Calculated properties

1. orthorhombic Ir4Cu3Pd in C222, #21: PET-OMat-S (machine-learned potential) formation energy from the elements 0.13 eV atom⁻¹
2. rhombohedral Y2Rh3Cu in R-3m, #166: r²SCAN formation energy from the elements -0.67 eV atom⁻¹
3. monoclinic HfTiVTa2C5 in Pm, #6: HSE formation energy from the elements -0.79 eV atom⁻¹
4. monoclinic ScAgF4 in P21/c, #14: HSE (remark: doubtful: it includes the strain energy of another functional's geometry) formation energy from the elements -3.15 eV atom⁻¹
5. orthorhombic Au3Sb2 in Pbam, #55: GGA-PBEsol formation energy from the elements 0.05 eV atom⁻¹
6. monoclinic BaLiBiTe3 in P21/m, #11: SOGGA formation energy from the elements -0.90 eV atom⁻¹
7. Zr2RuOsFe2Sn2 in P-42m: AM05 (remark: doubtful: it includes the strain energy of another functional's geometry) formation energy from the elements -0.35 eV atom⁻¹
8. orthorhombic ZrMo2B4 in Immm, #71: r2SCAN+D3(BJ)-ATM formation energy from the elements -0.70 eV atom⁻¹
9. monoclinic HfZr3S8 in Cm, #8: r2SCAN+D3(BJ) formation energy from the elements -1.87 eV atom⁻¹
10. monoclinic Bi3As5Se12 in Pm, #6: PET-OMAD-S (machine-learned potential) formation energy from the elements -0.18 eV atom⁻¹
11. Ta3V3FeIr in R3: AM05 (remark: doubtful: it includes the strain energy of another functional's geometry) formation energy from the elements -0.28 eV atom⁻¹
12. orthorhombic ZnP2 in Pna21, #33: GGA-PBEsol formation energy from the elements -0.24 eV atom⁻¹; vs observed: ZnP2 (phase not stated): formation enthalpy -0.3513 eV/atom (298 K, relative to white phosphorus)
13. tetragonal Cu2VSe4 in P-42m, #111: rev-vdW-DF2 formation energy from the elements -0.37 eV atom⁻¹
14. monoclinic Mg4Zr4Pd7Pt in Cm, #8: BEEF-vdW formation energy from the elements -0.65 eV atom⁻¹
15. monoclinic La2Rh2Zn in C2/c, #15: optB88-vdW (remark: doubtful: it includes the strain energy of another functional's geometry) formation energy from the elements -0.71 eV atom⁻¹
16. cubic Y2CuGa in Fm-3m, #225: GGA-PBEsol formation energy from the elements -0.43 eV atom⁻¹
17. monoclinic Pt2SnGeSe2 in P21, #4: GGA-PBEsol formation energy from the elements -0.58 eV atom⁻¹
18. SiSbTe2S in P1: r2SCAN+D3(BJ) formation energy from the elements -0.24 eV atom⁻¹
19. tetragonal Y3LuCu4C4 in I-42m, #121: PET-OMat-S (machine-learned potential) formation energy from the elements -0.23 eV atom⁻¹
20. hexagonal Y2Cu2Te in P-6m2, #187: TPSS formation energy from the elements -0.70 eV atom⁻¹
21. orthorhombic BaSrAl2 in Cmcm, #63: HSE (remark: doubtful: it includes the strain energy of another functional's geometry) formation energy from the elements -0.25 eV atom⁻¹
22. Sc3RhAl3Si2 in P-62m: SevenNet-l3i5 (machine-learned potential) formation energy from the elements -0.85 eV atom⁻¹
23. Cu4C4N4SeS3 in Cm: GGA-PBEsol formation energy from the elements 0.20 eV atom⁻¹
24. orthorhombic TaWMo2 in Immm, #71: HSE (remark: doubtful: it includes the strain energy of another functional's geometry) formation energy from the elements -0.11 eV atom⁻¹